Simulation summary

compound, symmetry, system, method, remark, formation energy [eV]
Hf2Nb2VC5, No. 166, "neutral vanadium-site vacancy, 40-atom cell, chemical potentials of the pure elements", r²SCAN, -, 4.9
Cs2ZrO3, No. 63, "neutral O-site vacancy (6-fold site), 36-atom cell, chemical potentials of the pure elements", r²SCAN, doubtful: it includes the strain energy of another functional's geometry, 6.6
Co2PtNiAl4, No. 166, "neutral Co-site vacancy, 32-atom cell, chemical potentials of the pure elements", r²SCAN+rVV10, doubtful: it includes the strain energy of another functional's geometry, 0.6
PtAu, No. 129, "neutral Pt-site vacancy, 36-atom host supercell, Pt-rich regime", PET-OMAD-S (machine-learned potential), -, 0.9
SrMg6Au4, No. 187, "neutral Au-site vacancy (9-fold site), 33-atom cell, chemical potentials of the pure elements", vdW-DF3-opt2, doubtful: it includes the strain energy of another functional's geometry, 2.2
Sr3Fe2O4Cl2, I4/mmm, "neutral Sr vacancy (8-fold site), 33-atom cell, from the pure elements", GGA-PBEsol, -, 4.3
ordered Sn0.8Ge0.2Te, No. 12, "neutral Sn-on-Te antisite defect (site 3 of 3), 30-atom cell, chemical potentials of the pure elements", SCAN, doubtful: it includes the strain energy of another functional's geometry, 1.0
TiNbZn4, No. 216, "neutral Zn-site vacancy, 24-atom cell, chemical potentials of the pure elements", HSE06, doubtful: it includes the strain energy of another functional's geometry, 1.7